* C15 Laves phase BaPd2 [Fd-3m], (331) surface: DFT-r2SCAN electron work function 2.6 eV
* Na2Au2Zn [I4/mmm]: DFT-PBEsol mass density 6.94 g/cm^3, E_compound − E_competing phases 253 meV/atom, DOS at E_F 0.31 per eV per atom
* rhombohedral Y2Lu2Ba3O9 [R3]: DFT-HSE06 calculated minimum direct band gap 5.16 eV
* orthorhombic KMg4P3O12 [Pnnm]: DFT-r2SCAN volume per atom 12 Å^3/atom